With r2SCAN+rVV10, we obtain for a gain peak (mostly the O-H stretch of hydrogen-bonded OH bonded to three La) in the infrared difference spectrum (after less before, reacting groups only, field normal to the surface, 20 cm-1 line width) of the step O-H* + O-HfCl3* → (O)2HfCl2* + HCl (earlier: HfCl4 binds at O-H and loses Cl as HCl) on hydroxyl-terminated hexagonal La2O3(0001) with a surface OH density of 10.0 nm⁻² (A_cell = 1.2 nm²) (remark: such values missed their lab check in r2SCAN+rVV10; one of several forms of this termination; the product may have lower forms) a harmonic wavenumber of 3532 cm-1.
With ωB97M-V/SMD//B3LYP-D4, we obtain for the oxidation of the Si–H bond in the SiGe cluster model SiH2(GeH3)–H by H2SO5 in aqueous solution (one-step oxidation by 1 molar preassociated etchant with 3 added explicit waters) (remark: this method missed its lab check; B3LYP-D4 and ωB97M-V disagree, so the saddle may be misplaced; probably too high, as this functional overestimates saddles with a long O-O bond) a gas-phase electronic part of the Gibbs energy barrier at 25 °C of 126.5 kJ/mol, a continuum solvation part of the Gibbs energy barrier at 25 °C of -12.6 kJ/mol, a zero-point part of the Gibbs energy barrier at 25 °C of -11.2 kJ/mol, a thermal enthalpy part of the Gibbs energy barrier at 25 °C of 3.8 kJ/mol and an entropic (-TΔS) part of the Gibbs energy barrier at 25 °C of 39.3 kJ/mol.
Calculations on Be_Hf in 1T-hafnium disulphide with r2SCAN+rVV10 with HSE06 band edges (remark: a further charge may be stable) yield a highest stable charge of 0.00 e and a lowest stable charge of -2 e.
Calculations on the ring opening of SiF2O(SiH2O) (a cluster model for strained SiO2) by H3PO4 in water at the Si–O bond of SiF2-O (microsolvated by 3 extra waters, 1 mol/L etchant, associative route) with ωB97M-V/C-PCM//B3LYP-D4 (remark: this method missed its lab check) yield a Gibbs energy of the fourth intermediate relative to the separated reactants (adduct, 25 °C) of -20.9 kJ/mol, a Gibbs energy of the fifth transition state relative to the separated reactants (Si-O breaks, 25 °C) of -17.8 kJ/mol and a Gibbs energy of the product complex relative to the separated reactants (25 °C) of -98.9 kJ/mol.
Calculations on the aqueous cleavage of the Ti-O bond of TiF3-OTi(OH)3 (a cluster model of TiO2) by HF (3 further explicit waters, etchant at 1 mol/L, a path on which the metal first binds the new group) with ωB97M-V/C-PCM//B3LYP-D4 (remark: this method missed its lab check; the change with temperature is unreliable; the metal has fewer neighbors than in many solids, so may react far more easily than its film; the metal may hold too few waters; ωB97M-V's barriers on metals are below measured ones; forms with a further bridge, which can be much lower, were left out) yield a log10 of the Eyring rate per bond in s⁻¹ (80 °C, 1 mol/L of etchant) of 5.2.
Calculations on Sn-doped orthorhombic Pbcn HfO2 with 6.25% of cation sites doped (Hf30Sn2O64 SQS supercell, one configuration, matched to the polar phase's (001) plane at 0% biaxial strain, own lowest-energy orientation) with HSE06 on r2SCAN+rVV10 geometries (remark: not checked against measurements) yield an energy relative to the polar Pca21 film of -15.0 meV per formula unit.
With ωB97X-D3(BJ), we obtain for gaseous In(CH3S)Cl2 a dipole moment of 2.60 D.
Calculations on B_i in B-niobium(V) oxide with DD-RSH-CAM (remark: a lower state may be missing; this method missed its lab check) yield a transition level below conduction band (+3/+2) of 0.99 eV and a transition level below conduction band (+2/+1) of 0.61 eV.